Within HSE06 hybrid DFT, ZrCuAl (P-62m) is found to have a calculated band gap of 0.0 eV.